DFT results

When trisilylamine adsorbed on fluorinated monoclinic HfO2(001), with 7.6 bridging F per nm² (coverage 0.95 per nm², reacted: split into Si2NH6 (on Hf) and SiH3 (on O), 1 Si-N bond opened) is calculated with RPBE-D3//r2SCAN+rVV10 (remark: not checked against measurements; one of several forms of this termination; the surface is metastable, as it has a lower form; other products may be lower), the reactive adsorption energy from the gas (negative if exothermic) is -0.71 eV.
We ran r2SCAN+rVV10 on Si0.5Ge0.5(100)-(2×1), with one H on each dimer atom, after replacing 4.9 H per nm² by Br (1.23 nm² cell) (remark: from a provisional projection; one random arrangement of the alloy) and found that its mean ICOHP of the intact back bonds to Ge, Si before the modification (surface Ge bonded to 1 Br of the added atoms) is -5.14 eV and its mean ICOHP of the intact back bonds to Ge, Si after the modification (surface Ge bonded to 1 Br of the added atoms) is -5.02 eV.
When adsorbed C2H2 on Si-terminated Mo3Si(110) is calculated with optB88-vdW//rev-vdW-DF2 (remark: the same calculation in rev-vdW-DF2 missed its lab check on binding energies), the harmonic free energy of adsorption at 10 Pa (200 °C) is -0.95 eV, the harmonic free energy of adsorption at 10 Pa (300 °C) is -0.69 eV and the harmonic free energy of adsorption at 10 Pa (400 °C) is -0.43 eV.
We ran B2GP-PLYP-D3(BJ)//ωB97X-D3(BJ) on the gas-phase dissociative electron attachment e⁻ + GeCl2(NEtMe) → GeCl(NEtMe)⁻ + Cl (remark: not checked against measurements) and found that its thermochemical threshold energy at 0 K is 1.47 eV.
When the reaction [C4H9S]* + HfCl4 → Cl* + [C4H9S]HfCl3 at a full inhibitor layer of butanethiol (bound by BuSH → C4H9S* + ½ H2; 6.1 per nm²), less one molecule per cell, on Co(0001) (clean surface) (lateral cell area: 1.47 nm²) is calculated with r2SCAN+rVV10 (remark: not checked against measurements; the separated products may be too high), the reaction energy (from the separated reactants to the separated products) is 1.20 eV.
When RhH(CO)2 adsorbed on Al/Rh-terminated RhAl(110) is calculated with rev-vdW-DF2 (remark: this method missed its lab check), the formation energy (against Rh(s), CH4(g), H2O(g) and H2(g)) is 2.18 eV.
We ran r²SCAN on the 28 Ga atoms in amorphous In-Ga-Zn-O (In:Ga:Zn = 2:2:1) (pristine structure from quench run 2) (remark: not checked against measurements; a learned potential made the glass) and found that its standard deviation over atoms of the initial-state Ga 1s shift is 0.24 eV, its lowest initial-state Ga 1s binding-energy shift (relative to their mean) is -0.38 eV and its highest initial-state Ga 1s binding-energy shift (relative to their mean) is 0.55 eV.
When the gas-phase reaction HfCl4 + Si(OH)2(OSiH3)2 → Hf(OSi(OH)(OSiH3)2)Cl3 + HCl (second reactant: a molecular model of a geminal silanol; surface modeled: silica) is calculated with ωB97M-V//ωB97X-D3(BJ) (remark: another of the model's groups binds in the highest saddle, which may lie too low), the Eckart tunneling factor at the highest transition state (100 °C) is 1, the Eckart tunneling factor at the highest transition state (200 °C) is 1, the Eckart tunneling factor at the highest transition state (300 °C) is 1 and the Eckart tunneling factor at the highest transition state (400 °C) is 1.
When the etch step (*O)2SiF2 + H2S(g) → (*O)SiF2(SH) + *OH (H2S breaking the Si-O back bond; once the site has reacted with 1 HF) on SiO2 (amorphous, OH surface density 4.1/nm²) (attack on the 1.61 Å bond of the Si with pre-reaction bonds to F (1.57, 1.58 Å) and O (1.60, 1.61 Å), in a cell of 1.45 nm²) is calculated with HSE06-D3(BJ)//r2SCAN+rVV10 (remark: r2SCAN+rVV10 missed its lab check on barriers; one patch of a glass that a learned potential made; one site of one small amorphous model; the surface is metastable, as it has a lower form), the activation barrier (from the adsorbed state) is 1.74 eV, the transition-state energy (relative to the separated reactants) is 1.30 eV and the reverse barrier is 1.05 eV.
When substitutional Pt on the Zn site in wurtzite ZnO (P6_3mc) (charge +1, spin 1/2, about Cs symmetry, nucleus: Zn with 4 O at 1.96 to 1.97 Å, 3.51 Å from the atom with the most spin, mean of 2 alike) is calculated with HSE (remark: the isotropic part lacks core polarization), the principal ⁶⁷Zn hyperfine value (smallest in size) is -0.01 MHz, the principal ⁶⁷Zn hyperfine value (middle in size) is -1.55 MHz and the principal ⁶⁷Zn hyperfine value (largest in size) is -2.54 MHz.
When the reaction SiH3SiH2* → SiH3* + SiH2* on Mo(110) is calculated with rev-vdW-DF2 (remark: not checked against measurements), the reaction energy (each species adsorbed separately) is -1.67 eV.
When Al(Me-amd)I adsorbed on Al-terminated θ-CuAl2(001) (Me-amd: N,N'-dimethylacetamidinate) is calculated with rev-vdW-DF2 (remark: this method missed its lab check), the formation energy (against Al(s), CH4(g), NH3(g), HI(g) and H2(g)) is 0.70 eV.
We ran rev-vdW-DF2 on an adatom of P on free-standing monolayer 2H-MoTe2 (remark: such values missed their lab check) and found that its transition level above valence band (+2/+1) is -0.35 eV, its transition level below conduction band (+2/+1) is 1.46 eV, its transition level relative to the vacuum level (+2/+1) is -5.43 eV, its transition level above valence band (+1/0) is -0.03 eV, its transition level below conduction band (+1/0) is 1.14 eV and its transition level relative to the vacuum level (+1/0) is -5.11 eV.
When a substrate-free ZrO2 film 6 cation layers thick, cut parallel to the (100) plane of the monoclinic P21/c crystal (after adsorption of 3 H2O per 28 Å² on each of the two surfaces) is calculated with PBEsol on r2SCAN+rVV10 geometries (remark: not checked against measurements), the energy relative to the bulk monoclinic (P21/c) phase and free H2O at 0 K is -141.5 meV per cation.
We ran HSE on C49 TiSi2 (at the r2SCAN equilibrium geometry, lattice constants ordered a < c < b) and found that its ballistic conductance per area (across the (001) plane) is 0.366 ×10¹⁵ S/m², its ballistic conductance per area (across the (100) plane) is 0.348 ×10¹⁵ S/m², its ballistic conductance per area (across the (010) plane) is 0.207 ×10¹⁵ S/m², its ballistic conductance per area (across the (110) plane) is 0.343 ×10¹⁵ S/m², its ballistic conductance per area (across the (101) plane) is 0.370 ×10¹⁵ S/m² and its ballistic conductance per area (across the (011) plane) is 0.359 ×10¹⁵ S/m².
When the gas-phase dissociative ionization e⁻ + Mo(NtBu)2Me2 → Mo(NtBu)2Me⁺ + CH3 + 2 e⁻ is calculated with PBE0-D3(BJ)//ωB97X-D3(BJ) (remark: not checked against measurements), the thermochemical threshold energy at 0 K is 9.34 eV.